scandium trialuminide in Pm3̄m, vacancy–N defect pair (V_Al–Nᵢ) by PBEsol + defect scattering theory (remark: not checked against measurements) => residual resistivity per atomic percent in the dilute limit 20.0 μΩ cm per at.%
Al₃Pd₂ in P3̄m1, O at a vacancy of Pd near Pd on Al's site, substituting one 2d Al atom by r²SCAN + defect scattering theory (remark: not checked against measurements) => Tr(Δρ0)/(3c) (c → 0) 28.8 μΩ cm per at.%, Δρ0,a/c in the dilute limit 23.9 μΩ cm per at.%, dilute-limit defect resistivity per at.% for current along c 38.4 μΩ cm per at.%
WAl₅ in P6₃22, vacancy–C defect pair (V_Al–Cᵢ), V_Al(6g) by LAK + defect scattering theory (remark: not checked against measurements; only the initial slope, as a whole at.% may add far less) => Tr(Δρ0)/(3c) (c → 0) 50.6 μΩ cm per at.%
AlIr in Pm3̄m, N at a vacancy of Ir near Ir on Al's site by PBEsol + defect scattering theory (remark: not checked against measurements; spin-orbit coupling would change it) => residual resistivity per atomic percent in the dilute limit 111 μΩ cm per at.%
TiAl₂ in Cmmm, vacancy–N defect pair (V_Al–Nᵢ), aluminum vacancy on 2b, setting with a < b by LAK + defect scattering theory (remark: not checked against measurements) => Tr(Δρ0)/(3c) (c → 0) 22.7 μΩ cm per at.%
NbSi2 in P6222, interstitial C next to a vacancy of Si by RPBE + defect scattering theory (remark: not checked against measurements) => Tr(Δρ0)/(3c) (c → 0) 43.7 μΩ cm per at.%
hafnium disilicide in Cmcm, vacancy–C defect pair (V_Hf–Cᵢ) by RPBE + defect scattering theory (remark: not checked against measurements) => Tr(Δρ0)/(3c) (c → 0) 75.1 μΩ cm per at.%
AlZr in Cmcm, O at a vacancy of Al near Al on Zr's site by LAK + defect scattering theory (remark: not checked against measurements; may depend on the cell's size) => Tr(Δρ0)/(3c) (c → 0) 78.2 μΩ cm per at.%